crystal  space group  case  theory  largest atomic spin magnetic moment [μB]
MnSbS<sub>2</sub>Br  C2/m  spins ferromagnetic  PBE  4.225